DFT results

- crystalline NbZrN2/a-ZrO2 gate stack, interfacial oxygen 2 nm⁻²: r²SCAN with HSE06 band edges (remark: a learned potential made the glass; doubtful) p-SBH 3.783 eV
- TiGa3 contact on Si(110): r²SCAN with HSE06 band edges (remark: this method failed its lab check) n-SBH 0.47 eV, p-SBH 0.65 eV
- Tb contact on AlN(0001): r²SCAN with HSE06 band edges (remark: this method failed its lab check; 4f levels left out) n-SBH 1.36 eV, p-SBH 4.25 eV
- P21/c MoO2(10-1) on Pnma SrTa2O6(100): r²SCAN+rVV10 with HSE06 band edges (remark: this method failed a lab check: a barrier's change between two metals on one substrate) n-SBH 1.04 eV, p-SBH 3.76 eV
- ZrIr2 contact on N-terminated diamond(100): DFT-r2SCAN specific interfacial energy 3.26 J/m^2
- Fm-3m PbS(110)/Pca2_1 ZrO2(110): r²SCAN+rVV10 with HSE06 band edges VBM of the film relative to the substrate 2.87 eV
- 1L-Mo0.75W0.25S2/1L-ZrSSe: r²SCAN+rVV10 interlayer adhesion energy 15.86 meV/Å², d_int 3.368 Å, interface dipole Δ -0.042 eV
- F-43m GaSb(110)/I-42d AgAlTe2(110): r²SCAN+rVV10 with HSE06 band edges (remark: not checked against measurements) VBM of the film relative to the substrate 0.87 eV, CBM of the film relative to the substrate -0.48 eV